tantalum nitride (Ta<sub>2</sub>N) (space group P-31m), Cd in solid solution, rich limits set by the pure elements or spontaneous vacancies, ignoring other compounds | r2SCAN (remark: not checked against measurements) | activation energy for interstitial diffusion at equilibrium under Ta-rich conditions, referenced to the most stable site: 7.02 eV | activation energy for interstitial diffusion at equilibrium under N-rich conditions, referenced to the most stable site: 8.57 eV
zirconium boride (ZrB<sub>2</sub>) (space group P6/mmm), Ga in solid solution, rich limits set by the pure elements or spontaneous vacancies, ignoring other compounds | optB86b-vdW on r2SCAN geometries (remark: not checked against measurements; may not be converged with the cell's size; this route is in doubt) | activation energy for interstitial diffusion at equilibrium under Zr-rich conditions, referenced to the most stable site: 10.99 eV | activation energy for interstitial diffusion at equilibrium under B-rich conditions, referenced to the most stable site: 10.32 eV
W (space group Pm-3n), Be in solid solution | optB86b-vdW on r2SCAN geometries (remark: the same calculation in r2SCAN missed its lab check) | equilibrium E<sub>a</sub> for interstitial diffusion, from the ground-state site: 2.83 eV
molybdenum carbide (Mo<sub>2</sub>C) (space group Pbcn), Cd in solid solution, rich limits set by the pure elements or spontaneous vacancies, ignoring other compounds | r2SCAN (remark: not checked against measurements) | activation energy for interstitial diffusion at equilibrium under Mo-rich conditions, referenced to the most stable site: 5.45 eV | activation energy for interstitial diffusion at equilibrium under C-rich conditions, referenced to the most stable site: 5.70 eV
vanadium nitride (VN) (space group P-6m2), Re in solid solution, rich limits set by the pure elements or spontaneous vacancies, ignoring other compounds | RPBE on r2SCAN geometries (remark: not checked against measurements; this route is in doubt) | activation energy for interstitial diffusion at equilibrium under V-rich conditions, referenced to the most stable site: 11.26 eV | activation energy for interstitial diffusion at equilibrium under N-rich conditions, referenced to the most stable site: 13.21 eV
zirconium carbide (ZrC) (space group Fm-3m), Sb in solid solution, rich limits set by the pure elements or spontaneous vacancies, ignoring other compounds | optB86b-vdW on r2SCAN geometries (remark: not checked against measurements) | activation energy for interstitial diffusion at equilibrium under Zr-rich conditions, referenced to the most stable site: 8.85 eV | activation energy for interstitial diffusion at equilibrium under C-rich conditions, referenced to the most stable site: 8.15 eV
titanium boride (TiB<sub>2</sub>) (space group P6/mmm), Ir in solid solution, rich limits set by the pure elements or spontaneous vacancies, ignoring other compounds | r2SCAN (remark: not checked against measurements; may not be converged with the cell's size; this route is in doubt) | activation energy for interstitial diffusion at equilibrium under Ti-rich conditions, referenced to the most stable site: 7.23 eV | activation energy for interstitial diffusion at equilibrium under B-rich conditions, referenced to the most stable site: 9.88 eV
Ni2Si (space group Pnma), dissolved Ru, rich limits set by the pure elements or spontaneous vacancies, ignoring other compounds | optB86b-vdW on r2SCAN geometries (remark: not checked against measurements) | activation energy for interstitial diffusion at equilibrium under Ni-rich conditions, referenced to the most stable site: 4.62 eV | activation energy for interstitial diffusion at equilibrium under Si-rich conditions, referenced to the most stable site: 5.43 eV